{"formula": "H* transfer to an acac ligand of Ru(acac)2* giving Ru(acac)* + Hacac* on Ru(10-11)", "case": "Hacac: acetylacetone (enol), acac: acetylacetonate", "xc": "harmonic transition-state theory on RPBE//rev-vdW-DF2", "remark": "close to its periodic image, so may depend on the cell's size; only an estimate, as no saddle converged", "log10 of the backward rate constant in s⁻¹ (300 °C, per site at unit coverages)": 0.7}
{"formula": "Al(CH3)2* + MoOF4* → Al(CH3)2F* + MoOF3* on Mo(110)", "xc": "harmonic transition-state theory on rev-vdW-DF2", "remark": "this method missed its lab check on barriers; a pose with a barely broken bond is lower; only an estimate, as no saddle converged", "log10 of the backward rate constant in s⁻¹ (300 °C, per site at unit coverages)": 3.6}